Simulation summary

r2SCAN meta-GGA gives Ag1 Ge2 P4 Si1 (space group No. 42) a wavelength (dip in reflectance) of 650 nm and a reflectance (dip in reflectance) of 36 %.